First-principles data

1. tetragonal palladium monosulfide, n-type carriers: HSE06+SOC (S²σ/τ)_max at T = 900 K subject to abs(S) ≥ 100 μV/K 15 ×10¹⁰ W/(m K² s)